Computed values

[TPSS] MoCo (P4/mmm, no. 123), -2% (001) biaxial strain: average volume per atom = 12.4 Å3/atom